Simulation summary

Q: What does DFT (r2SCAN) give for a-In-Ga-Zn-O (In:Ga:Zn = 3:1:1) containing an H_i defect (In–H–In bridge in charge state -1, bonds of 1.81 and 1.86 Å, min. H···O separation 2.15 Å) (remark: a learned potential made the glass; this method's wavenumbers just missed their lab check)?
A: The largest harmonic wavenumber of the hydrogen vibrations is 1567 1/cm and the QB(H) is -0.38 e.

Q: What does HSE06 on r2SCAN geometries give for an In atom (neighbours O at 2.07, 2.10, 2.12, 2.21 and 2.27 Å; nearest metal Zn at 2.98 Å; 4.36 Å from the defect) at interstitial H (charge 0; as H on metal; nearest metals Zn at 1.7 Å, Zn at 1.8 Å, Zn at 2.9 Å, Zn at 3.2 Å and Zn at 3.2 Å) in amorphous In-Zn-O with In:Zn = 1:5 (remark: a learned potential made the glass; this method's Ga and In couplings were 30 to 70% too small in two measured radicals; the isotropic part lacks core polarization; this form is never the stable one in HSE06)?
A: The ¹¹⁵In isotropic hyperfine coupling constant is -33.2 MHz, the weakest principal hyperfine coupling to the indium-115 nucleus is -31.3 MHz, the intermediate-magnitude principal value of the ¹¹⁵In hyperfine tensor is -33.6 MHz and the ¹¹⁵In hyperfine coupling tensor principal component (largest in magnitude) is -34.5 MHz.

Task: estimate the r2SCAN+rVV10 result for one Kr atom in amorphous AlN (remark: not checked against measurements; a learned potential made the glass; in some cells a lower path may be missing, or the gas only turns or shifts at the saddle).
Answer: median permeation activation energy EP (5 cells, maximum along the most favorable pathway through the glass, measured from the free gas) 9.03 eV, ZPVE-corrected permeation energy barrier (top of the easiest percolation path through the glass, free gas taken as zero, median over 5 cells) 9.06 eV, median of ETS − E_min for diffusion over 5 cells (TS: highest point of the easiest path through the glass, min: lowest-energy site) 5.59 eV and migration energy Em including zero-point energy (highest point of the easiest path across the glass, relative to the most stable site, 5-cell median) 5.59 eV

Task: estimate the r2SCAN+rVV10 result for Sb_2 cluster adsorbed on Mo(110) (best structure from the search, no reaction with the substrate) (remark: this method missed its lab check).
Answer: island binding energy per atom with respect to well-separated adatoms (> 0 if bound) -0.12 eV, energy required to detach a single atom from the cluster onto the bare surface as an isolated adatom -0.23 eV and cluster binding energy per atom with respect to atoms in vacuum (> 0 if bound) 4.75 eV